ScSbO4 (P2/c); r²SCAN; V/N 12 Å³/atom
Zr$_3$GaN$_5$ (C2/m, #12); r²SCAN; ρ$_{calc}$ 5.86 g/cm^3; energy above the lowest-energy combination of other phases 81 meV atom⁻¹; cohesive energy 6.34 eV atom⁻¹
Zr$_2$P$_3$NO$_{13}$ (Cc, #9); r²SCAN; magnetization M 0.0 Bohr magnetons per atom
Na2BiIO6 (R-3); r2SCAN+rVV10; rigidity modulus 54.2 GPa; Young's modulus 140 GPa
Nb$_2$CaO$_4$ (Pbcm, #57); HSE; theoretical lowest direct bandgap 2.36 eV
Hf$_7$SrO$_{15}$ (P$\bar{1}$, #2); HSE; theoretical energy band gap 5.9 eV
Al$_3$V$_{12}$C$_8$ (0001) surface (P6$_3$/mcm, #193); r²SCAN; surface energy 2.5 J/m²
Ru$_2$BiO$_5$ (Pnn2, #34); r2SCAN+rVV10; magnetization M 0.0 Bohr magnetons per atom